DFT results

crystal & system & theory & remark & bond length Cl-Si (to the adsorbate) [Å] \\
\hline
Cl-terminated Si0.5Ge0.5(100)-(2×1) (one Cl per dimer atom) & surface Cl atom (bonded to Si of the adsorbate; 3.6 Å above the adsorbate-free surface's top heavy atom) beside reacted Si2H6 (split into ClH3Si (with Cl from the slab, with no bond to the surface) and SiH3 (on Ge)), areal coverage of 0.82 per square nanometer & r2SCAN+rVV10 & one random arrangement of the alloy; other products may be lower & 2.06 \\